At the PBEsol level, sulfur replacing iodine in Rb2BrI (P4/mmm, no. 123) (1 of 8 replaced) shows a cell parameter a of 4.984 angstrom, a c of 7.057 angstrom, an average nearest-neighbor distance at the 6-coordinate dopant site of 3.397 angstrom and a per-atom volume change ΔV/V0 of -1.782 %.
At the PBEsol level, gallium replacing carbon in CsCNS (Pnma, no. 62) (1 of 8 replaced) shows a cell parameter a of 8.301 angstrom, a cell parameter along the b axis of 6.180 angstrom, a c of 8.183 angstrom, an avg. dopant–NN distance of 1.787 angstrom and a per-atom volume change ΔV/V0 of 2.219 %.
At the r2SCAN level, aluminum replacing magnesium in MgHgSeTe (P3m1, no. 156) (11.1% Al-doped) shows a cell parameter a of 4.493 angstrom, a c of 7.208 angstrom, an average nearest-neighbor distance at the 4-coordinate dopant site of 2.587 angstrom and a per-atom volume change ΔV/V0 of 0.227 %.
At the PBE level, delta′-NbN shows a cell parameter a of 2.982 angstrom, a c of 5.566 angstrom, a calculated density of 8.282 g/cm³, an avg. NN distance rNN of 2.214 angstrom and a separation of the closest pair of atoms of 2.214 angstrom. As measured, it has a = 2.97, c = 5.55 Å (δ'). As measured, NbN (B1 (NaCl), Fm-3m) has a density of 8.43 g/cm³.
At the PBE+D3(BJ) level, MoReS4 (Pmma, no. 51) shows a cell parameter a of 12.06 angstrom, a cell parameter along the b axis of 3.111 angstrom, a c of 5.443 angstrom, a calculated density of 6.674 g/cm³, an avg. NN distance rNN of 2.388 angstrom and an average spacing between neighboring layers of 6.029 angstrom.
At the PBEsol level, Ta2O5 (Cmmm, no. 65) shows a cell parameter a of 3.845 angstrom, a cell parameter along the b axis of 13.02 angstrom and a c of 3.865 angstrom.
At the LDA level, δ-AuSn shows a cell parameter a of 4.282 angstrom, a c of 5.534 angstrom, a calculated density of 11.93 g/cm³, an avg. NN distance rNN of 2.800 angstrom and a separation of the closest pair of atoms of 2.767 angstrom. In experiments on AuSn (P63/mmc), a = 4.322, c = 5.523 Å (NiAs type, 298 K) and the density is 11.74 g/cm³ (δ, NiAs type).
At the PBE level, cadmium replacing copper in cuprite (Cu2O) (1 of 16 replaced) shows a cell parameter a of 4.378 angstrom, an average nearest-neighbor distance at the 2-coordinate dopant site of 2.281 angstrom and a per-atom volume change ΔV/V0 of 4.097 %.
At the PBEsol level, matlockite-type BaFI (P4/nmm, no. 129) shows a cell parameter a of 4.613 angstrom, a c of 7.897 angstrom, a calculated density of 5.598 g/cm³, an avg. NN distance rNN of 2.969 angstrom and a separation of the closest pair of atoms of 2.675 angstrom. When it is measured, a = 4.66 Å (PbFCl type). When BaFI (P4/nmm) is measured, the density is 5.45 g/cm³ (Eu-doped).
According to PBEsol, gallium replacing boron in cubic BSb (1 of 27 replaced) has a cell parameter a of 5.267 angstrom, an average nearest-neighbor distance at the 4-coordinate dopant site of 2.480 angstrom and a per-atom volume change ΔV/V0 of 1.912 %.
At the r2SCAN level, Cu substituting for Zn (site 2 of 2) in MgCd3Zn2O6 (P3m1) (16.7% Cu) shows a cell parameter a of 3.418 angstrom, a c of 16.67 angstrom, an average nearest-neighbor distance at the 4-coordinate dopant site of 2.017 angstrom and a per-atom volume change ΔV/V0 of -0.181 %.
According to PBEsol, MnVCS (P3m1, no. 156) has a cell parameter a of 2.919 angstrom and a c of 11.29 angstrom.
According to r2SCAN, S substituting for N in In3NAs2 (P3m1) (1 in 4) has a cell parameter a of 4.157 angstrom, a c of 10.04 angstrom, an average nearest-neighbor distance at the 4-coordinate dopant site of 2.746 angstrom and a per-atom volume change ΔV/V0 of 4.825 %.
At the PBEsol level, selenium replacing arsenic in MgCuAs (P4/nmm, no. 129) (1 of 8 replaced) shows a cell parameter a of 3.953 angstrom, a c of 6.318 angstrom, an average nearest-neighbor distance at the 9-coordinate dopant site of 2.773 angstrom and a per-atom volume change ΔV/V0 of 1.145 %.
At the PBEsol level, zinc replacing aluminum in YIrAl (Imma, no. 74) (8.33% Zn-doped) shows a cell parameter a of 5.282 angstrom, a cell parameter along the b axis of 5.620 angstrom, a c of 7.222 angstrom, an average nearest-neighbor distance at the 6-coordinate dopant site of 2.655 angstrom and a per-atom volume change ΔV/V0 of -0.184 %.
At the PBEsol level, Al substituting for Zn in MgZnO2 (Amm2) (under -0.5% of biaxial strain in the (10-10) plane, 25% Al) shows a cell parameter a of 4.260 angstrom, a cell parameter along the b axis of 3.458 angstrom, a c of 6.065 angstrom, an average nearest-neighbor distance at the 5-coordinate dopant site of 1.893 angstrom and a per-atom volume change ΔV/V0 of 0.151 %.
According to r2SCAN, nitrogen replacing oxygen (4-fold site) in LiMnVO4 (Cmcm, no. 63) (12.5% N-doped) (remark: not the ground state) has a cell parameter a of 5.694 angstrom, a cell parameter along the b axis of 8.442 angstrom, a c of 6.297 angstrom, an avg. dopant–NN distance of 1.770 angstrom and a per-atom volume change ΔV/V0 of -3.071 %.
At the PBE level, gadolinium replacing lanthanum in A-type La2O3 (1 of 12 replaced) shows a cell parameter a of 3.922 angstrom, a c of 6.162 angstrom, an average nearest-neighbor distance at the 7-coordinate dopant site of 2.472 angstrom and a per-atom volume change ΔV/V0 of -1.089 %.
According to rev-vdW-DF2, Pd2TeSe3 (P21, no. 4) has a cell parameter a of 6.294 angstrom, a cell parameter along the b axis of 6.367 angstrom, a c of 6.392 angstrom, a calculated density of 7.488 g/cm³, an avg. NN distance rNN of 2.575 angstrom and a β (conventional cell) of 91.21 deg.
According to PBEsol, Mn2CoO3 (Immm, no. 71) has a cell parameter a of 3.035 angstrom, a cell parameter along the b axis of 4.299 angstrom, a c of 8.939 angstrom, a calculated density of 6.175 g/cm³, an avg. NN distance rNN of 2.121 angstrom and a separation of the closest pair of atoms of 2.110 angstrom.
At the PBE level, bismuth replacing selenium (site 2 of 2) in KSbSe2 (P2/c, no. 13) (1 of 16 replaced) shows a cell parameter a of 6.658 angstrom, a cell parameter along the b axis of 6.731 angstrom, a c of 13.62 angstrom, an avg. dopant–NN distance of 2.947 angstrom and a per-atom volume change ΔV/V0 of 1.954 %.
According to PBE+D3(BJ), iodine replacing sulfur in Mo2SSe2Te (P3m1, no. 156) (1 of 4 replaced) has a cell parameter a of 3.313 angstrom, a c of 13.04 angstrom, an average nearest-neighbor distance at the 3-coordinate dopant site of 2.732 angstrom and a per-atom volume change ΔV/V0 of 2.874 %.
According to r2SCAN, Li substituting for Pd in ThPd2Si2 (I4/mmm) (1 in 10) has a cell parameter a of 4.199 angstrom, a c of 10.10 angstrom, an average nearest-neighbor distance at the 4-coordinate dopant site of 2.518 angstrom and a per-atom volume change ΔV/V0 of -0.139 %.
According to PBE, chlorine replacing oxygen (site 4 of 4) in GeSi3O8 (Pmmm, no. 47) (4.17% Cl-doped) has a cell parameter a of 2.791 angstrom, a cell parameter along the b axis of 6.293 angstrom, a c of 6.147 angstrom, an average nearest-neighbor distance at the 3-coordinate dopant site of 2.150 angstrom and a per-atom volume change ΔV/V0 of 6.303 %.